First-principles data

compound & symmetry & case & method & remark & M$_{tot}$ (q = +2) [μ_B] \\
\hline
monoclinic hafnium oxide & P2$_{1}$/c & Sr–Lu defect pair (Sr$_\text{Hf}$–Lu$_\text{Hf}$) & hybrid DFT (HSE06) & the host may rearrange around Lu_Hf–Sr_Hf(+2) & 3 \\